Simulation summary

Calculations on orthorhombic RePtS2Te2(110) surface (Imm2) (10.2 Å film) with PBEsol yield a mean nearest-neighbour (NN) spacing of 2.418 Å, a film thickness (nucleus to nucleus) of 7.498 Å and a minimum atomic pair distance r_min of 2.223 Å. With PBE, we obtain for theta-aluminum(III) oxide(110) surface (8.6 Å film) a mean nearest-neighbour (NN) spacing of 1.771 Å, a film thickness (nucleus to nucleus) of 7.898 Å and a minimum atomic pair distance r_min of 1.730 Å. With PBEsol, we obtain for a slab cut parallel to the (111) plane of sodium monosulfide (about 11 Å thick, with K for the outermost Na) a mean nearest-neighbour (NN) spacing of 2.853 Å, a thickness excluding van der Waals radii of 10.21 Å and a shortest interatomic distance between a substituted site and the remainder of the film of 2.972 Å. Calculations on the (010) surface of TaNbBi2 (Imm2) (3.9 Å film) with PBE yield a mean nearest-neighbour (NN) spacing of 2.814 Å, a film thickness (nucleus to nucleus) of 5.496 Å and a minimum atomic pair distance r_min of 2.767 Å. Calculations on tetragonal PtNiSi2(110) surface (P4mm) (4.6 Å film) with r²SCAN yield a mean nearest-neighbour (NN) spacing of 2.330 Å, a film thickness (nucleus to nucleus) of 2.607 Å and a minimum atomic pair distance r_min of 2.273 Å. Calculations on the (111) surface of PdPt3 (Pm-3m) (6.9 Å film) with PBE yield a mean nearest-neighbour (NN) spacing of 2.784 Å, a film thickness (nucleus to nucleus) of 4.793 Å and a minimum atomic pair distance r_min of 2.780 Å. With PBE, we obtain for monoclinic Pt3Se4Te2(010) surface (C2/m) (3.9 Å film) a mean nearest-neighbour (NN) spacing of 2.481 Å, a film thickness (nucleus to nucleus) of 4.768 Å and a minimum atomic pair distance r_min of 2.449 Å. With PBE, we obtain for monoclinic TiAl4(001) surface (C2/m) (10.2 Å film) a mean nearest-neighbour (NN) spacing of 2.718 Å, a film thickness (nucleus to nucleus) of 8.642 Å and a minimum atomic pair distance r_min of 2.668 Å. Calculations on hexagonal Mo3InSe3(0001) surface (P6_3/m) (11.2 Å film) with PBEsol yield a mean nearest-neighbour (NN) spacing of 2.644 Å, a film thickness (nucleus to nucleus) of 9.027 Å and a minimum atomic pair distance r_min of 2.463 Å. With PBE, we obtain for a slab cut parallel to the (001) plane of strontium monosulfide (about 12 Å thick, with Pb for the outermost Sr) a mean nearest-neighbour (NN) spacing of 2.862 Å, a thickness excluding van der Waals radii of 8.856 Å and a shortest interatomic distance between a substituted site and the remainder of the film of 2.861 Å. With PBE, we obtain for the (100) surface of SrSnN2 (P4/nmm) (6.0 Å film) a mean nearest-neighbour (NN) spacing of 2.193 Å, a film thickness (nucleus to nucleus) of 4.129 Å and a minimum atomic pair distance r_min of 2.030 Å. With PBE, we obtain for wurtzite zinc monoselenide(10-10) surface (3.5 Å film) a mean nearest-neighbour (NN) spacing of 2.402 Å, a film thickness (nucleus to nucleus) of 1.684 Å and a minimum atomic pair distance r_min of 2.402 Å.